First-principles data

crystal	symmetry	system	functional	result
Ta<sub>6</sub>W<sub>5</sub>Mo	Immm, orthorhombic	-	PBEsol	electronic DOS in a window of about ±0.4 eV centered on the Fermi energy 0.732 states/eV per atom; VRH shear modulus G 79.24 GPa; Hill-averaged Young's modulus 215.8 GPa; polycrystalline Poisson's ratio ν (Hill average) 0.362; polycrystalline P-wave velocity 4.552 km/s; polycrystalline transverse sound velocity 2.119 km/s
wurtzite CdS	P63mc	+1.5% shear strain between [0001] and [11-20]	LDA	E<sub>strained</sub> − E<sub>unstrained</sub> 0.259 meV per atom; τ<sub>shear</sub> 0.228 GPa
BaSiF	R-3m, rhombohedral	-	PET-MAD-S 1.6 (machine-learned potential)	lowest optical-branch frequency at the BZ center (negative for an imaginary mode) 76.67 1/cm
HfNbS<sub>4</sub>	P-3m1, trigonal	-	PBEsol+DMFT	maximum PM-phase persistent d-shell moment 0.229 μ_B; largest instantaneous d-shell magnetic moment 1.684 μ_B; effective mass enhancement 1.168